Calculated properties

r2SCAN run on HfZrO4 [Pc], Al on Hf's site next to C on O's site, polar orthorhombic phase, Hf and Zr in alternate (001) planes, charge +3, on the O site with 2 Hf at 2.04 to 2.13 Å and 1 Zr at 2.17 Å finished: Q_O (Bader, single atom at r = 1.9 Å from the defect centre) = -1.28 e, Q_O (Bader, single atom at r = 2.0 Å from the defect centre) = -1.31 e, Q_O (Bader, single atom at r = 2.3 Å from the defect centre) = -1.43 e, Q_O (Bader, single atom at r = 2.4 Å from the defect centre) = -1.44 e, Q_O (Bader, single atom at r = 2.5 Å from the defect centre) = -1.45 e, Q_O (Bader, single atom at r = 2.6 Å from the defect centre) = -1.41 e
LAK on r2SCAN geometries run on non-crystalline Ga-Zn oxide of metal composition Ga:Zn = 1:5, O atom (bonded to 4 Zn at 1.94 to 2.06 Å), non-defective cell, melt-quench realization 1 (remark: such values missed their lab check; a learned potential made the glass) finished: C_Q (e²qQ/h) of ¹⁷O = -2.61 MHz
r2SCAN + T-matrix and Boltzmann transport run on ZnInGaO4 [R3m], zirconium dopant on a zinc site, modeled as ordered, q = +2 defects at 1E20/cm³, no phonon scattering by electrons or holes (remark: this method missed its lab check on dopants that give free carriers; the defect's scattering is probably a little low; the real, disordered material conducts heat much less well) finished: lattice thermal conductivity perpendicular to the c axis at room temperature = 23.8 W m⁻¹ K⁻¹, lattice contribution to the thermal conductivity in the c direction at room temperature = 18.0 W m⁻¹ K⁻¹
PBEsol run on isolated Rh adatom on graphene, without surface reaction (remark: the same calculation in r2SCAN+rVV10 missed its lab check) finished: energy required to remove the adatom from the surface to vacuum as a free atom = 2.34 eV
optB88-vdW//rev-vdW-DF2 run on reaction Ru(dmpd)* → Ru* + dmpd* on Ru(10-15), dmpd: 2,4-dimethylpentadienyl (remark: this method puts whole depositions too far uphill) finished: ΔE_rxn (species adsorbed separately) = -0.23 eV
binary-encounter-Bethe (BEB) theory on Hartree-Fock orbitals with an ωB97M-V threshold run on gaseous LaCl2Br, name: bromodichlorolanthanum (remark: not checked against measurements; Hartree-Fock's electronic state may differ from DFT's) finished: maximum total ionisation cross section by electron impact = 15.0 Å², E(σ_max) for electron-impact ionization = 66 eV
r2SCAN with HSE06 band edges run on rutile SnO2, tantalum dopant on a tin site, each chemical potential set to the energy per atom of the pure element (remark: not checked against measurements) finished: defect formation energy E^f for a mid-gap Fermi level = -5.28 eV, favored charge state for the Fermi level at the gap center = 1 e
r2SCAN+SOC + Boltzmann transport run on CaRh2Ge2 [I4/mmm] (remark: the same calculation in r2SCAN missed its lab check) finished: electron-phonon resistivity at 373 K along [100] = 21.8 μΩ-cm, c-axis phonon-limited resistivity at 373 K = 11.6 μΩ-cm, average electrical resistivity over crystal directions at 373 K, phonon scattering only = 16.8 μΩ-cm
r2SCAN run on α-quartz SiO2, phosphorus dopant on an oxygen site, M_tot = 2 μ_B at q = +1, M_tot = 1 μ_B at q = 0 (remark: the spin is unsure; such barriers missed their lab check, and real ones can be far lower) finished: ΔE_b for hole capture, q = 0 (classical, from potential energy curves along the configuration coordinate) = 0.03 eV, activation barrier for capture of a hole at charge 0, Marcus model = 0.02 eV
r2SCAN run on extra Mg atom in amorphous fluorosilicate glass (SiOF) with 7% F, ε_F = E_g/2, referenced to the VBM (remark: not checked against measurements; the glass is a bond-switching model) finished: energetically favoured charge state = 2 e
r2SCAN run on Ir [Fm-3m], W replacing Ir at the coherent twin interface with (111) twin plane (remark: this method missed its lab check; the reference site may not be converged) finished: Δγ per 1% of sites (dilute random solution estimate) = -9.6 mJ/m²
r2SCAN ΔSCF on r2SCAN+rVV10 geometries run on NH2/NH-terminated β-Si3N4(0001) with 6.0 NH2 nm⁻² and 6.0 NH nm⁻², C atom (in C10H24MoN3; bonded to N and 3 C; one of 2 alike) of the adsorbed product of the step N-H* + Mo(NtBu)2(NMe2)2 → N-Mo(NtBu)2(NMe2)* + HNMe2, areal coverage of 0.67 per square nanometer (remark: its lab check passed, but had no case like this; the product may have lower forms) finished: C 1s core-level binding energy (CLBE, from the surface's pre-adsorption vacuum level, aligned to one measured peak) = 290.21 eV